Computed values

When gaseous Ni(MeCp)(OH) (name: hydroxo(methylcyclopentadienyl)nickel) is calculated with binary-encounter-Bethe (BEB) theory on G0W0 levels//ωB97X-D3(BJ) (remark: not checked against measurements), the total electron-impact ionization cross section Q_ion(10 eV) is 0.323 Å², the total electron-impact ionization cross section Q_ion(12 eV) is 1.14 Å², the total electron-impact ionization cross section Q_ion(15 eV) is 2.91 Å², the total electron-impact ionization cross section Q_ion(20 eV) is 6.74 Å², the total electron-impact ionization cross section Q_ion(30 eV) is 12.6 Å² and the total electron-impact ionization cross section Q_ion(50 eV) is 17.9 Å².
When gaseous RuH(CO) (name: carbonylhydridoruthenium) is calculated with binary-encounter-Bethe (BEB) theory on Hartree-Fock orbitals with an ωB97M-V threshold (remark: not checked against measurements), the total electron-impact ionization cross section Q_ion(10 eV) is 0.185 Å².
We ran binary-encounter-Bethe (BEB) theory on G0W0 levels//ωB97X-D3(BJ) on gaseous GaH2(NMe2) (name: (dimethylamido)dihydridogallium) (remark: not checked against measurements) and found that its total electron-impact ionization cross section Q_ion(10 eV) is 0.229 Å², its total electron-impact ionization cross section Q_ion(12 eV) is 0.693 Å², its total electron-impact ionization cross section Q_ion(15 eV) is 1.93 Å², its total electron-impact ionization cross section Q_ion(20 eV) is 4.71 Å², its total electron-impact ionization cross section Q_ion(30 eV) is 8.63 Å² and its total electron-impact ionization cross section Q_ion(50 eV) is 11.8 Å².
When gaseous ZrCl3(OPh) (name: trichloro(phenoxo)zirconium) is calculated with binary-encounter-Bethe (BEB) theory on G0W0 levels//ωB97X-D3(BJ) (remark: not checked against measurements), the total electron-impact ionization cross section Q_ion(10 eV) is 0.187 Å², the total electron-impact ionization cross section Q_ion(12 eV) is 0.864 Å², the total electron-impact ionization cross section Q_ion(15 eV) is 4.27 Å², the total electron-impact ionization cross section Q_ion(20 eV) is 10.9 Å², the total electron-impact ionization cross section Q_ion(30 eV) is 20.1 Å² and the total electron-impact ionization cross section Q_ion(50 eV) is 27.6 Å².
When gaseous SiCl(NHMe) (name: chloro(methylamido)silicon) is calculated with binary-encounter-Bethe (BEB) theory on G0W0 levels//ωB97X-D3(BJ) (remark: not checked against measurements), the total electron-impact ionization cross section Q_ion(10 eV) is 0.106 Å², the total electron-impact ionization cross section Q_ion(12 eV) is 0.739 Å², the total electron-impact ionization cross section Q_ion(15 eV) is 2.34 Å², the total electron-impact ionization cross section Q_ion(20 eV) is 5.25 Å², the total electron-impact ionization cross section Q_ion(30 eV) is 9.16 Å² and the total electron-impact ionization cross section Q_ion(50 eV) is 12.1 Å².
When gaseous Ta(NtBu)F2 (name: (tert-butylimido)difluorotantalum) is calculated with binary-encounter-Bethe (BEB) theory on G0W0 levels//ωB97X-D3(BJ) (remark: not checked against measurements), the total electron-impact ionization cross section Q_ion(10 eV) is 0.232 Å², the total electron-impact ionization cross section Q_ion(12 eV) is 0.914 Å², the total electron-impact ionization cross section Q_ion(15 eV) is 2.66 Å², the total electron-impact ionization cross section Q_ion(20 eV) is 7.13 Å², the total electron-impact ionization cross section Q_ion(30 eV) is 13.6 Å² and the total electron-impact ionization cross section Q_ion(50 eV) is 19.1 Å².
We ran binary-encounter-Bethe (BEB) theory on G0W0 levels//ωB97X-D3(BJ) on gaseous SnH2F (name: fluorodihydridotin) (remark: not checked against measurements) and found that its total electron-impact ionization cross section Q_ion(10 eV) is 0.0859 Å², its total electron-impact ionization cross section Q_ion(12 eV) is 0.315 Å², its total electron-impact ionization cross section Q_ion(15 eV) is 0.951 Å², its total electron-impact ionization cross section Q_ion(20 eV) is 2.30 Å², its total electron-impact ionization cross section Q_ion(30 eV) is 4.14 Å² and its total electron-impact ionization cross section Q_ion(50 eV) is 5.51 Å².
We ran binary-encounter-Bethe (BEB) theory on G0W0 levels//ωB97X-D3(BJ) on gaseous MoO2(OEt) (name: ethoxodioxomolybdenum) (remark: not checked against measurements) and found that its total electron-impact ionization cross section Q_ion(10 eV) is 0.0714 Å², its total electron-impact ionization cross section Q_ion(12 eV) is 0.337 Å², its total electron-impact ionization cross section Q_ion(15 eV) is 1.63 Å², its total electron-impact ionization cross section Q_ion(20 eV) is 4.75 Å², its total electron-impact ionization cross section Q_ion(30 eV) is 9.39 Å² and its total electron-impact ionization cross section Q_ion(50 eV) is 13.6 Å².
When gaseous AlH2(NHMe) (name: dihydrido(methylamido)aluminium) is calculated with binary-encounter-Bethe (BEB) theory on G0W0 levels//ωB97X-D3(BJ) (remark: not checked against measurements), the total electron-impact ionization cross section Q_ion(10 eV) is 0.0802 Å², the total electron-impact ionization cross section Q_ion(12 eV) is 0.472 Å², the total electron-impact ionization cross section Q_ion(15 eV) is 1.64 Å², the total electron-impact ionization cross section Q_ion(20 eV) is 4.01 Å², the total electron-impact ionization cross section Q_ion(30 eV) is 7.11 Å² and the total electron-impact ionization cross section Q_ion(50 eV) is 9.33 Å².
We ran binary-encounter-Bethe (BEB) theory on G0W0 levels//ωB97X-D3(BJ) on gaseous GaH2I (name: dihydridoiodogallium) (remark: not checked against measurements) and found that its total electron-impact ionization cross section Q_ion(10 eV) is 0.0488 Å², its total electron-impact ionization cross section Q_ion(12 eV) is 0.950 Å², its total electron-impact ionization cross section Q_ion(15 eV) is 2.72 Å², its total electron-impact ionization cross section Q_ion(20 eV) is 5.12 Å², its total electron-impact ionization cross section Q_ion(30 eV) is 7.87 Å² and its total electron-impact ionization cross section Q_ion(50 eV) is 9.50 Å².
We ran binary-encounter-Bethe (BEB) theory on G0W0 levels//ωB97X-D3(BJ) on gaseous C6H6 (name: benzene) (remark: not checked against measurements) and found that its total electron-impact ionization cross section Q_ion(10 eV) is 0.215 Å², its total electron-impact ionization cross section Q_ion(12 eV) is 0.882 Å², its total electron-impact ionization cross section Q_ion(15 eV) is 2.37 Å², its total electron-impact ionization cross section Q_ion(20 eV) is 5.40 Å², its total electron-impact ionization cross section Q_ion(30 eV) is 9.93 Å² and its total electron-impact ionization cross section Q_ion(50 eV) is 13.5 Å².
When gaseous VI3 (name: vanadium triiodide) is calculated with binary-encounter-Bethe (BEB) theory on G0W0 levels//ωB97X-D3(BJ) (remark: not checked against measurements), the total electron-impact ionization cross section Q_ion(10 eV) is 0.139 Å², the total electron-impact ionization cross section Q_ion(12 eV) is 2.14 Å², the total electron-impact ionization cross section Q_ion(15 eV) is 6.12 Å², the total electron-impact ionization cross section Q_ion(20 eV) is 11.0 Å², the total electron-impact ionization cross section Q_ion(30 eV) is 16.6 Å² and the total electron-impact ionization cross section Q_ion(50 eV) is 19.6 Å².
We ran binary-encounter-Bethe (BEB) theory on G0W0 levels//ωB97X-D3(BJ) on gaseous GeMe(NH2)3 (name: triamino(methyl)germane) (remark: not checked against measurements) and found that its total electron-impact ionization cross section Q_ion(10 eV) is 0.139 Å², its total electron-impact ionization cross section Q_ion(12 eV) is 0.828 Å², its total electron-impact ionization cross section Q_ion(15 eV) is 2.42 Å², its total electron-impact ionization cross section Q_ion(20 eV) is 5.76 Å², its total electron-impact ionization cross section Q_ion(30 eV) is 10.5 Å² and its total electron-impact ionization cross section Q_ion(50 eV) is 14.4 Å².
We ran binary-encounter-Bethe (BEB) theory on G0W0 levels//ωB97X-D3(BJ) on gaseous WO(OH) (name: hydroxooxotungsten) (remark: not checked against measurements) and found that its total electron-impact ionization cross section Q_ion(10 eV) is 0.246 Å², its total electron-impact ionization cross section Q_ion(12 eV) is 0.719 Å², its total electron-impact ionization cross section Q_ion(15 eV) is 1.95 Å², its total electron-impact ionization cross section Q_ion(20 eV) is 3.94 Å², its total electron-impact ionization cross section Q_ion(30 eV) is 6.49 Å² and its total electron-impact ionization cross section Q_ion(50 eV) is 8.57 Å².
When gaseous Ir(OH)3 (name: trihydroxoiridium) is calculated with binary-encounter-Bethe (BEB) theory on G0W0 levels//ωB97X-D3(BJ) (remark: not checked against measurements), the total electron-impact ionization cross section Q_ion(10 eV) is 0.380 Å², the total electron-impact ionization cross section Q_ion(12 eV) is 1.10 Å², the total electron-impact ionization cross section Q_ion(15 eV) is 2.47 Å², the total electron-impact ionization cross section Q_ion(20 eV) is 5.08 Å², the total electron-impact ionization cross section Q_ion(30 eV) is 8.77 Å² and the total electron-impact ionization cross section Q_ion(50 eV) is 12.0 Å².
When gaseous YEtCl2 (name: dichloro(ethyl)yttrium) is calculated with binary-encounter-Bethe (BEB) theory on G0W0 levels//ωB97X-D3(BJ) (remark: not checked against measurements), the total electron-impact ionization cross section Q_ion(10 eV) is 0.158 Å², the total electron-impact ionization cross section Q_ion(12 eV) is 0.773 Å², the total electron-impact ionization cross section Q_ion(15 eV) is 3.38 Å², the total electron-impact ionization cross section Q_ion(20 eV) is 7.60 Å², the total electron-impact ionization cross section Q_ion(30 eV) is 13.0 Å² and the total electron-impact ionization cross section Q_ion(50 eV) is 17.1 Å².